Simulation summary

Crystal, Case, Theory, Remark, Result
"bare CoSi2(111), ending in a Si-Co-Si trilayer", "C atom (bonded to H, N and C, and to Si of the surface) of intact adsorbed pyrrole, coverage 0.91 per nm²", r2SCAN ΔSCF on r2SCAN+rVV10 geometries, "its lab check passed, but had no case like this", "core-level C 1s binding energy (from the Fermi level, calibrated to one measured line) 285.42 eV"
aqueous-phase ligand exchange between [Ge(OH)4] and C2H4O3 yielding [Ge(C2H2O3)(OH)2(H2O)] + H2O, "ligand, in any protonation state: glycolate", LC-ωPBE-D3(BJ)/SMD//B3LYP-D4 with no outer waters, "not checked against measurements, and ωB97M-V/SMD's mean absolute error on binding constants is 8.1 log units", log10 of the equilibrium constant at 25 °C -1.1